Computed values

Ta8Pd (space group I4/mmm), at 3 GPa | r²SCAN+SOC | computed band gap: 0.0 eV